diamond cubic silicon, interstitial F atom complexed with substitutional Al, charge 0, C1 symmetry, local vibrational mode: the only one, an asymmetric Si-F-Al stretch / r²SCAN / harmonic vibrational frequency 723 cm⁻¹ / harmonic frequency calculated in the 64-atom host supercell with one k-point 729 cm⁻¹ / ω_harm (²⁸Si → ³⁰Si at one Si 1.69 Å from defect F) 719 cm⁻¹